Compound & Space group & Theory & Result \\
\hline
LiGaI4 & P21/c & r2SCAN+rVV10 & distance to the convex hull 0.0 meV/atom; atomisation energy per atom 2.59 eV/atom; density ρ 4.50 g/cm3; formation energy with SOC -0.831 eV/atom \\
Ba3TiS5 & I4/mcm & r2SCAN+rVV10 shifted to the HSE06 gap & calculated onset energy in excess of the band gap E$_g$ 0.48 eV; threshold energy for direct absorption of 10 per micrometer 2.95 eV; absorption coefficient at 589 nm from direct transitions 0.00 per μm; maximum theoretical PV efficiency for a 0.5-micrometer-thick absorber (direct absorption only) 8.8 % \\
C10H18FNO3 & P21 & r2SCAN+rVV10 shifted to the HSE06 gap & n(0) 1.56; high-frequency relative permittivity 2.44; refractive index at 589 nm 1.57; zero-frequency electronic birefringence Δn(0) 0.069; optical birefringence at 589 nm 0.075; Abbe's number 65 \\
cubic Ga$_3$FeSc & #221 & r2SCAN & Sc 3d PDOS per atom integrated over occupied states 2.1; occupied Sc 3d band center relative to the Fermi level -2.32 eV; Fe 3d PDOS per atom integrated over occupied states 6.9; occupied Fe 3d band center relative to the Fermi level -2.22 eV; Ga 4s PDOS per atom integrated over occupied states 1.1; occupied Ga 4s band center relative to the Fermi level -6.91 eV \\
monoclinic C$_{16}$H$_{13}$N$_3$S$_2$ & #4 & r2SCAN+rVV10 shifted to the HSE06 gap & refractive index at 589 nm nearly parallel to a* 1.71; refractive index along the b axis at 589 nm 1.97; refractive index at 5° from [001] at a wavelength of 589 nm 2.17 \\
orthorhombic FeSc$_4$Ge$_8$ & #25 & r2SCAN & average Bader volume per Sc atom 11.5 Å^3; average Bader volume per Fe atom 13.9 Å^3; average Bader volume per Ge atom 21.6 Å^3 \\
trigonal RbUP$_2$O$_8$ & #164 & r2SCAN+U shifted to the HSE06 gap & ordinary refractive index at 589 nm 1.70; n$_c$(589 nm) 1.73 \\
RbAu2Pb2 & C2/m & r2SCAN & shortest Au–Au distance 2.87 Å; shortest Au–Pb distance 2.89 Å; shortest Rb–Au distance 3.47 Å \\